First-principles data

compound; space group; system; functional; site-exchange energy for two neighboring atoms [eV]
Ba20Ga5Ir7O44; Pm; Ga and Ir on each other's sites, charge: 0; r²SCAN; -0.09
Ca2CrSbO6; P21/c; Cr and Sb on each other's sites, charge: 0; r2SCAN+U; 1.02